DFT results

formula  method  remark  ETS − EIS, with the adsorbed reactant as initial state [eV]
H-transfer step from adsorbed CNH2 to the Mo(321) surface, CNH2* → CNH* + H*  r2SCAN+rVV10//rev-vdW-DF2  the same calculation in rev-vdW-DF2 missed its lab check  1.01